r2SCAN meta-GGA predicts that C at the Σ5(001) twist GB in fcc Cu (1.56 solutes per nm² of boundary) (remark: this method missed its lab check) has a segregation energy from its most stable site in bulk Cu (negative if bound) (most stable site) of -0.87 eV.